Computed values

When Na₂SnCl₄ (Cmmm, orthorhombic) (lattice parameters set to Na₂SnBr₄ values) is calculated with DD-RSH-CAM, the calculated direct band gap is 5.521 eV.
We ran PBEsol+SOC on TlBiF₆ (R3̄, rhombohedral) and found that its reciprocal of the direction-averaged inverse hole effective mass is 2.889 m_e.
We ran LAK on Rb₃MnO₄ (I4̄2m, tetragonal) and found that its net magnetic moment μ is 0.2 μ_B/atom.
When CS₂ (Cmce, orthorhombic) (0.5 GPa) is calculated with rVV10, the modulus of rigidity (Hill average) is 4.00 GPa, the isotropic Young's modulus in the Voigt–Reuss–Hill (VRH) scheme is 10.81 GPa and the Poisson's ratio from the Hill-averaged bulk and shear moduli is 0.352.
When IrTeBr (P3m1, trigonal) is calculated with vdW-DF2, the reciprocal of the direction-averaged inverse hole effective mass is 0.967 m_e, the modulus of rigidity (Hill average) is 15.34 GPa, the isotropic Young's modulus in the Voigt–Reuss–Hill (VRH) scheme is 39.30 GPa, the single-crystal elastic constant C11 is 93.43 GPa and the single-crystal elastic constant C12 is 29.32 GPa.
We ran DFT (r2SCAN) on Co6Mg3Al2Si (Immm) (at 4.5 GPa) and found that its a-axis lattice constant is 4.020 Å, its lattice constant b is 5.688 Å, its length of lattice vector c is 12.05 Å, its volumetric mass density is 6.130 g/cc, its mean distance to the closest neighbouring atom is 2.428 Å and its d_min(Mg–first shell) is 2.441 Å.
When Cd₇S₅SeTe (R3m, rhombohedral) (6 GPa) is calculated with TM, the density of states within about 0.4 eV of the Fermi energy is 0.095 states/eV per atom.
We ran DFT-PBEsol on CdScPdNi (F-43m) and found that its volumetric mass density is 8.431 g/cc, its mean distance to the closest neighbouring atom is 2.742 Å, its a-axis lattice constant is 6.333 Å and its mean Cd-site bond distance (CN = 8) is 2.742 Å.
We ran EAM (force field) on Ta₅Al (Cmmm, orthorhombic) (remark: doubtful: it relaxed to a cell whose proportions differ from the given one's by over 8%) and found that its bulk modulus B is 161 GPa.
We ran mTASK on Li₂Lu₂Pd₂PbSi (R3m, rhombohedral) and found that its reciprocal of the direction-averaged inverse hole effective mass is 0.167 m_e.
When ZnTiN₂ (P3m1, trigonal) is calculated with DD-r2SCANH, the calculated direct band gap is 2.246 eV.
When WTeO₆ (Cmmm, orthorhombic) ((100)-plane biaxial strain: +0.8%) is calculated with DFT (r2SCAN), the a-axis lattice constant is 7.294 Å, the lattice constant b is 12.78 Å, the length of lattice vector c is 7.628 Å, the volumetric mass density is 5.710 g/cc, the mean distance to the closest neighbouring atom is 1.900 Å and the d_min(O–first shell) is 1.885 Å.
We ran DFT (r2SCAN) on CaAuAs (P-6m2) (-1.2% uniaxial strain along [1-100]) and found that its optical reflectivity at a wavelength of 589 nm is 41.27 %, its refractive index at a wavelength of 589 nm is 3.889, its absorption index k at 589 nm is 1.608, its refractive index at a wavelength of 193 nm is 1.597 and its absorption index k at 193 nm is 1.434.
We ran DFT (LDA) on 8H-SiC (P63mc) (-0.8% biaxial strain in the (11-20) plane) and found that its CBM effective mass is 0.38 m_e. Measurements on unstrained SiC (alpha, wurtzite, P63mc) find an electron mass of 0.6 m_e (300 K).
We ran r2SCAN+D3(BJ) on AgC₄As₃ (Ima2, orthorhombic) and found that its cell volume per atom is 17 Å³/atom.
When TiZr₂Ru₄Ge₂Si₂ (Immm, orthorhombic) is calculated with HISS, the cell volume per atom is 15 Å³/atom.